DFT results

Within rev-vdW-DF2, Hf(CH3NCH2)(ads) → Hf(ads) + CH3NCH2(ads) on HfSi(210) (b < c < a), Si termination (remark: the saddle has no imaginary mode on a rigid slab) is found to have a Hf–N distance in the transition state, breaking bond of 3.95 Å, a transition-state net Bader charge of the adsorbate of -0.75 e and a ZPVE correction to the forward barrier height of -0.01 eV.